First-principles data

r2SCAN meta-GGA predicts that the 193Ir Mössbauer spectrum of Ca2IrAgC (P4/mmm) has a quadrupole splitting (QS) at the Ir site of -13.79 mm/s, an iridium electric field gradient (Vzz) of -89.4 ×10²¹ V/m² and an EFG asymmetry parameter η at the Ir site of 0.00.
HSE06 with spin–orbit coupling gives holes in SrAl2Sb2 (R-3m) a thermopower at 900 K for a doping level of 1e+18 cm⁻³ of -12 uV/K.
r2SCAN meta-GGA predicts that the 193Ir Mössbauer spectrum of CaIrSn5 (P4/mmm) has a quadrupole splitting (QS) at the Ir site of 1.30 mm/s, an iridium electric field gradient (Vzz) of 8.43 ×10²¹ V/m² and an EFG asymmetry parameter η at the Ir site of 0.00.
r2SCAN meta-GGA gives La4RhPt2 (C2/m) a platinum electric field gradient (Vzz) of -25.9 ×10²¹ V/m² and an EFG asymmetry parameter η at the Pt site of 0.34.
HSE06 with spin–orbit coupling gives holes in Bi2S6O21 (P-1) (remark: The holes are so heavy that they may hop rather than move in bands, which the calculation assumes) a (PF/τ)_max (600 K) of 2.0 ×10¹⁰ W/(m K² s).
r2SCAN meta-GGA gives RhAs2 (P21/c) a polaron-renormalized electron effective mass of 0.37 m₀.
r2SCAN with spin–orbit coupling gives W3MoTe6Se2 (P3m1) (remark: The undoped crystal's own electrons and holes change the coefficient by 10 μV/K or more up to 10¹⁹ per cm³ at 300 K, up to 10¹⁹ at 600 K and up to 10²⁰ at 900 K, and the second set's often at heavier doping and lower temperature too. Those values, of which some even have their sign reversed, hang on the gap, and on giving electrons and holes the same relaxation time. r2SCAN usually makes a gap too narrow. HSE06 gives these bands a gap of 0.30 eV) a relaxation-time-normalized electrical conductivity of the undoped crystal parallel to the c axis at 300 K of 4.7e-05 ×10¹⁸ per Ω m s.
r2SCAN+rVV10 predicts that the 197Au Mössbauer spectrum of AuBi2Sb2 (C2/m) has a quadrupole splitting (QS) at the Au site of 1.12 mm/s, a gold electric field gradient (Vzz) of 9.17 ×10²¹ V/m² and an EFG asymmetry parameter η at the Au site of 1.
HSE06 with spin–orbit coupling predicts that PtO (P42/mmc) has an intrinsic a-axis thermopower at 600 K of 445 uV/K, an intrinsic a-axis thermopower at 900 K of 277 uV/K, a Sc (undoped, 600 K) of -610 uV/K and a Sc (undoped, 900 K) of -507 uV/K.
r2SCAN+rVV10 predicts that AgSbS2 (Pnma) has a phonon free energy at 50 K of 28 meV atom⁻¹, a phonon free energy at 100 K of 21 meV atom⁻¹, a phonon free energy at 200 K of -3 meV atom⁻¹, a phonon free energy at 298 K of -39 meV atom⁻¹, a phonon free energy at 600 K of -190 meV atom⁻¹ and a phonon free energy at 1000 K of -451 meV atom⁻¹.
DD-RSH-CAM gives a substitutional Cl impurity (Cl_Si) in Si a (2+/+) thermodynamic transition level above the valence band edge of 0.16 eV, a (2+/+) thermodynamic transition level below the conduction band edge of 0.92 eV, a (+/0) thermodynamic transition level above the valence band edge of 0.76 eV and a (+/0) thermodynamic transition level below the conduction band edge of 0.32 eV.
r2SCAN meta-GGA predicts that Y4Ir2Au (R-3m) has an iridium electric field gradient (Vzz) of 0.64 ×10²¹ V/m², an EFG asymmetry parameter η at the Ir site of 0.00, a magnitude of the Ir quadrupole coupling constant of 12.6 MHz, a highest Ir NQR frequency of 6.31 MHz, a gold electric field gradient (Vzz) of -0.48 ×10²¹ V/m² and an EFG asymmetry parameter η at the Au site of 0.00.